NpOS in P4/nmm, No. 129 was studied in MACE-MPA-0 (machine-learned potential), where its enthalpy of formation equals -2.34 eV per atom.
Within r2SCAN meta-GGA, a neutral vacant zinc site (site 2 of 2) in Cd2HgZn2S5 in Cm, No. 8 (30-atom cell) is found to have a mean outward displacement of first-shell atoms from the defect site of 0.002 Å and a maximum host-atom displacement Δr_max of 0.111 Å.
Within PET-OMat-S (machine-learned potential), the (110) surface of Ir4Zn5 in I4/mmm, No. 139 (22.5 Å film) is found to have a surface energy γ of 2.01 J/m^2.
Aluminum-site cadmium in YbAl2 in Fd-3m, No. 227 (1 in 16) was studied in HSE06 hybrid DFT (remark: doubtful: it includes the strain energy of another functional's geometry), where its substitution energy equals 0.38 eV.
Within SevenNet-l3i5 (machine-learned potential), AgAuAl2O4 in C2/m is found to have a volume per atom of 11.5 A^3/atom.
Within TASK, HfZrSbAs in P-3m1, No. 164 is found to have an electronic DOS in a window of about ±0.4 eV centered on the Fermi energy of 0.270 states/eV per atom.
Within SOGGA11, Ta3VCo2 in Fmm2, No. 42 is found to have a calculated bandgap energy of 0.00 eV.
The (110) surface of ZrTi4Fe5 in P4/mmm, No. 123 (8.4 Å film) was studied in v2-sregTM, where its electronic DOS in a window of about ±0.2 eV centered on the Fermi energy equals 0.885 states/eV per atom.